crystal  symmetry  case  theory  result
SrCa₂Al₂Ge₂  Immm  -  DFT (r2SCAN)  mean Bader charge (Sr) 1.31 e; mean Bader charge (Ca) 1.37 e; mean Bader charge (Al) 0.32 e; mean Bader charge (Ge) -2.35 e
Ag2PbSnBr6  R-3  119Sn Mössbauer spectrum  r²SCAN+rVV10  isomer shift against CaSnO3 or SnO2 (Sn) 4.17 mm/s; quadrupole splitting (Sn) 0.06 mm/s; field gradient Vzz (Sn) -0.70 ×10²¹ V/m²; field gradient's asymmetry (Sn) 0.00
ScRu2Si2  Pbcm  -  DFT (r2SCAN)  nearest neighbours (Ru–Si) 2.32 Å; nearest neighbours (Sc–Si) 2.72 Å
Hf₉W₄Fe  P6₃/mmc  -  DFT (r2SCAN)  nearest neighbours (Hf–Fe) 2.56 Å; nearest neighbours (W–W) 2.69 Å; nearest neighbours (Hf–W) 2.90 Å
Cs3EuF7  Cm  -  r²SCAN shifted to the HSE06 gap  refractive index at 589 nm (along c) 1.46; refractive index at 589 nm (along b) 1.60; refractive index at 589 nm (perpendicular to the bc plane) 1.65
antimony arsenide  R3̄m  -  r²SCAN+rVV10  electrons per atom (filled shells, As 4p) 3.4; band centre from the Fermi level (filled shells, As 4p) -3.78 eV
Au₅In  C2/m  -  DFT (r2SCAN)  resistivity times mean free path along worst axis 9.88 ×10⁻¹⁶ Ω m²
LaRh₂GaSi  I4mm  -  DFT (r2SCAN)  volume 18.3 Å³ per atom